compound & symmetry & case & method & remark & result \\
\hline
BaGaP2O8 & P-3, trigonal & - & HSEsol & - & density of states N(E) averaged over approximately E$_F$ ± 0.4 eV 0.475 states/eV per atom \\
tetragonal FePt$_2$Zn & #123 & (110) surface plane, 3.9 Å thick & GGA-PBEsol & - & magnetic moment 0.86 Bohr magnetons per atom \\
rhombohedral Ca$_3$Ni$_7$Si$_2$ & #166 & - & GGA-PBEsol & - & compression modulus 112 GPa \\
orthorhombic SrPdIn$_2$Ga$_2$ & #36 & - & SOGGA11 & - & density of states N(E) averaged over approximately E$_F$ ± 0.4 eV 0.429 states/eV per atom; E$_{mix}$ (ref. SrPdIn$_4$ and SrPdGa$_4$, both Cmcm) 29.55 meV atom⁻¹ \\
monoclinic Ba$_2$ThCu$_2$S$_5$ & #12 & - & r²SCAN & - & formation energy from the elements -1.84 eV per atom \\
trigonal Fe$_7$Co$_2$ & #164 & (10$\bar{1}$0) surface plane, 3.4 Å thick & HSE & doubtful: it includes the strain energy of another functional's geometry & surface formation energy 2.41 J m⁻² \\
triclinic As$_2$OS$_2$ & #1 & atomically thin sheet, 2-layer-thick film & HSE06+D3 & - & electron effective mass 1.35 mₑ \\
monoclinic K$_2$CaSnO$_4$ & #10 & - & r²SCANh & - & calculated width of the largest electronic gap close to E$_F$ 3.518 eV; calculated electronic gap between occupied and empty levels 3.518 eV \\
rhombohedral InGa$_4$Al$_2$P$_7$ & #160 & neutral point defect Vac$_{P}$ (site 1 of 7), supercell of 42 atoms & r²SCAN & - & largest on-site spin moment 0.099 μB \\
orthorhombic CsAlCl$_4$ & #62 & (100) surface plane, 5.8 Å thick & HSE & - & electron affinity 1.59 eV \\
Pt3TeSe5 & Cm & - & vdW-DF-C09 & - & density of states N(E) averaged over approximately E$_F$ ± 0.4 eV 0.283 states/eV per atom \\
hexagonal La$_2$GaAl$_2$Ge & #187 & - & GGA-PBEsol & - & formation energy from the elements -0.67 eV per atom \\